First-principles data

Task: estimate the PBEsol at r2SCAN's lattice result for N on Si's site next to interstitial F in diamond cubic Si (Fd-3m) (charge 0, C1 but nearly Cs symmetry, local vibrational mode: the 3rd highest of 3).
Answer: harmonic wavenumber for a supercell of 64 lattice sites with single-k-point sampling 662 cm^-1

Q: What does DFT (PBEsol) give for the band of the N-H stretch of NH bonded to two Si (3 modes per cell) on amorphous Si3N4 with 4.3 F and 4.3 NH per nm² (1.2 nm² cell) (remark: such values missed their lab check in r2SCAN+rVV10; one small patch, and a learned potential made the glass)?
A: The intensity-weighted band center in the harmonic approximation is 3469 cm^-1.

Task: estimate the RPBE at r2SCAN's lattice result for Sc on Hf's site next to interstitial H in monoclinic HfO2 (P21/c) (charge 0, C1 symmetry, local vibrational mode: the 2nd highest of 3, a bend or wag of H across its bond to O).
Answer: harmonic wavenumber 929 cm^-1

Q: What does rev-vdW-DF2 give for the band of the bend of CH bonded to two C and Hf (mixed with the C-C stretch of CH bonded to two C and Hf; the 3rd highest in wavenumber of 5 such; 2 modes per cell) at the reacting site before the step O-Hf(C5H5)(NMe2)2* → O-HfH(C5H5)(NMe2)* + MeN=CH2 (earlier: HfCp(NMe2)3 binds at O-H and loses NMe2 as HNMe2) on SiO₂(101) (α-cristobalite, 4.9 single silanols/nm²) (1.6 nm² cell) (remark: such values missed their lab check in r2SCAN+rVV10)?
A: The intensity-weighted band center in the harmonic approximation is 1006 cm^-1.

Task: estimate the PBEsol at r2SCAN's lattice result for the N_Ga defect in wurtzite gallium nitride (charge 0, C3v symmetry, local vibrational mode: the highest of 4 found about its light atoms) (remark: the structure may be metastable in r2SCAN; further local modes may be missing; may depend on the cell's size and k-points; may lie within the host's longitudinal optical band).
Answer: harmonic wavenumber 729 cm^-1

Task: estimate the HSE06 at r2SCAN's lattice result for the (O_C + S_C) complex in 4H-silicon carbide (4H polytype, charge +2, C1 symmetry, local vibrational mode: the only one, in a phonon gap) (remark: its lab check passed, but had no case like this).
Answer: harmonic wavenumber 661 cm^-1

Task: estimate the RPBE at r2SCAN's lattice result for the (V_Se + Hᵢ) complex in zinc-blende ZnSe (charge +1, C2v symmetry, local vibrational mode: the highest of 3, an asymmetric Zn-H-Zn stretch) (remark: rough, as the stretch pulls hard on its neighbours).
Answer: harmonic wavenumber for a supercell of 64 lattice sites with single-k-point sampling 1176 cm^-1

Q: What does PBEsol at r2SCAN's lattice give for the Cᵢ defect in zinc-blende SiGe (an ordered alloy, charge -1, Cs symmetry, local vibrational mode: the highest of 3)?
A: The harmonic wavenumber for a supercell of 64 lattice sites with single-k-point sampling is 1021 cm^-1.